Pd4SiGe3 (No. 6) by optB88-vdW => electronic density of states near the Fermi level (within about 0.2 eV) 0.314 states/eV per atom
AgCu3O8 (Amm2) by MACE-MPA-0 (machine-learned potential) (remark: doubtful: it relaxed to a cell whose proportions differ from the given one's by over 8%) => E_f -0.11 eV per atom
SnMgO2 (No. 11) by PBEsol => directional harmonic mean hole mass ⟨1/mh*⟩⁻¹ 1.170 m_e
Cu2O3 (Pn-3m) by r2SCAN => electronic density of states near the Fermi level (within about 0.2 eV) 0.844 states/eV per atom